Computed values

Task: estimate the HSE06 result for Ga3Al2P5(100) in No. 5 (17.2 Å thick film).
Answer: average nearest-neighbor distance 2.355 Å, slab thickness between the outermost nuclei 16.79 Å and minimum atomic pair distance r_min 2.278 Å